First-principles data

Ta3Co (Cmcm), on the lattice of Ta3Rh / hybrid DFT (HSE06) / DOS near EF (about ±0.2 eV): 0.698 states/eV per atom / spin polarization near EF: 12.41 % / maximum atom-resolved spin moment: 1.907 μ_B
C4H12Br4CuN2 (C2/c), at 12 GPa / r2SCAN+D3(BJ) / atomic volume: 9 Å³/atom
VWSiC3 (P3m1) / RPA@r2SCAN / heat of formation: 0.3 eV per atom
CaMn2O3 (Cmmm) / r2SCAN+rVV10 / DOS near EF (about ±0.2 eV): 0.252 states/eV per atom / spin polarization near EF: 13.68 % / maximum atom-resolved spin moment: 3.376 μ_B
GaMnIr2 (P4/mmm) / MACE-MPA-0 (machine-learned potential) / atomic volume: 14 Å³/atom
Fe5Pt2 (C2/m) / EAM (force field) / K0: 238 GPa
Ge4Si5C3 (Pm) / GFN1-xTB (tight binding) / atomic volume: 17 Å³/atom
BaSrCo4P8 (P4/mmm), +3% biaxial strain in the (001) plane, other dimensions held / DFT-PBEsol / 589 nm reflectivity: 44.38 % / index of refraction at 589 nm: 3.101 / 589 nm extinction coefficient: 2.342 / index of refraction at 193 nm: 1.975 / 193 nm extinction coefficient: 1.970
TeI4 (I41/amd) / r2SCAN+D4 / calculated direct gap Eg,dir: 2.060 eV
sodium chloride (R3m) / hybrid DFT (HSE06) / electron effective mass m*: 0.48 m_0
ScNi2Si3 (I4/mmm), +1% uniaxial strain along [100] / DFT (r2SCAN) / c-axis length: 23.42 angstrom / theoretical density: 4.831 g/cm3 / mean nearest-neighbor separation: 2.345 angstrom / minimum distance from Sc to its nearest neighbors: 2.881 angstrom / longest Sc bond length in the first coordination shell: 3.031 angstrom / strain averaged over the two transverse directions: -0.211 %
Mg3CuTi4N8 (P1), on the lattice of Mg3CdTi4N8 / DFT-PBEsol / calculated Eg: 0.0 eV
copper antimony disulfide (Pnma), at 3 GPa / GW (G0W0@PBEsol) / calculated Eg: 1.3 eV [experiment: CuSbS2 (Pnma): optical gap 1.5 eV (surface oxidised to antimony oxide, optical measurements)]
C32H26P2O4 (P-1) / PBEsol+D3(BJ) / heat of formation: -0.1 eV per atom
Ta2NiAs (P2_1/m), -1% biaxial strain in the (100) plane / DFT-PBEsol / atomic volume: 15 Å³/atom
NbWRuNi5 (Pmm2) / SG4 / DOS near EF (about ±0.2 eV): 1.246 states/eV per atom
TiTaAl (P6_3/mmc) / mBEEF / atomic volume: 16 Å³/atom
Tb3ZrAs4 (Cmmm) / PET-OMat-S (machine-learned potential) / atomic volume: 24 Å³/atom
Zr5In2C3 (R-3m) / DFT-PBEsol / DOS near EF (about ±0.2 eV): 0.267 states/eV per atom
RhSi4O10 (P4/ncc) / r2SCAN+rVV10 (remark: doubtful) / electron effective mass m*: 4.17 m_0
tantalum arsenide (I4_1md), +5.4% shear strain between [110] and [001] / DFT (LDA) / E_strain: 14.34 meV per atom / shear component of the stress tensor: 5.329 GPa
ordered Mg0.75Hg0.25Se (Pmm2), on the lattice of Cd3HgSe4 / hybrid DFT (HSE06) / calculated direct gap Eg,dir: 2.077 eV
K2GeBr3Cl2I (Cm) / DFT-PBEsol / calculated Eg: 0.9 eV
Al3AuO6 (P-1), at 2 GPa / DFT-PBEsol / hole effective mass (harmonic mean over directions): 2.065 m_0 / median optical transition energy E_med: 6.639 eV
Cr7Sn (Pm-3) / TM / heat of formation: 0.2 eV per atom
V2CAs2 (R-3m) / r2SCAN+D3(BJ) / lattice constant a: 2.969 angstrom / c-axis length: 28.63 angstrom / theoretical density: 6.011 g/cm3 / mean nearest-neighbor separation: 2.252 angstrom / minimum distance from As to its nearest neighbors: 2.579 angstrom / longest As bond length in the first coordination shell: 2.579 angstrom
C16H48Ge4Al2P2 (P-1) / r2SCAN+rVV10 / heat of formation: -0.2 eV per atom
Pt7AlGe2 (I4/mmm) / DFT (r2SCAN) / DOS near EF (about ±0.2 eV): 0.414 states/eV per atom
silicon ditelluride (P2_1/c) / DFT (r2SCAN) / theoretical density: 4.591 g/cm3 / mean nearest-neighbor separation: 2.531 angstrom / lattice constant a: 8.660 angstrom / unit cell dimension b: 8.953 angstrom / c-axis length: 16.32 angstrom / β angle of the conventional unit cell: 103.7 ° [experiment: SiTe2 (CdI2 type, P-3m1): density 4.39 g/cm³ (pycnometry)]
MnGe4Te5 (I4) / N12 (remark: not the ground state) / heat of formation: 0.0 eV per atom
ordered Mg0.4Hg0.6Te (I-4m2), +0.8% biaxial strain in the (001) plane / DFT (r2SCAN) / hole effective mass (harmonic mean over directions): 0.179 m_0 / E_strain: 0.522 meV per atom / direction-averaged in-plane stress σip (positive for tension): 0.301 GPa
higher manganese silicide Mn4Si7, +1.6% uniaxial strain along [001], other dimensions held / HISS / electron effective mass m*: 1.19 m_0